r²SCAN on HSE06 geometries predicts that Al_Y–Si_Y in cubic yttria [Ia-3] (charge 0, spin 1/2, on the Y site with 6 O at a mean 2.28 Å and the Y site with 6 O at a mean 2.28 Å, about C1 symmetry, nucleus: O with 4 Y at 2.22 to 2.37 Å, 2.37 Å from the atom with the most spin) (remark: this charge is never the stable one) has a ¹⁷O NQCC of -1.01 MHz and a local spin population from Voronoi analysis of 0.057 electrons.
DFT-HSE06 gives P_Si–H_i in zirconium orthosilicate (ZrSiO4) [I4_1/amd] (charge -1, spin 1/2, about C1 symmetry, nucleus: O with 1 Si at 1.61 Å and 2 Zr at 2.19 to 2.23 Å, 2.23 Å from the atom with the most spin) (remark: this charge is never the stable one; the sign means little, as η is near 1) a ¹⁷O NQCC of -2.78 MHz and a η_Q of 0.91.